Within SevenNet-0+D3(BJ) (machine-learned potential), double perovskite NbScBa2O6 is found to have a min. optical phonon freq. at Γ (imag. as negative) of 89.74 cm⁻¹.